Calculated properties

formula & space group & case & theory & ΔE relative to the R3 ordered structure (75% unlike pairs) [meV atom⁻¹] \\
\hline
Ga$_{2}$ScAlO$_{6}$ & R3, No. 146 & ordered R3 structure with 12% unlike-atom pairs & SevenNet-0 (machine-learned potential) & 2.335 \\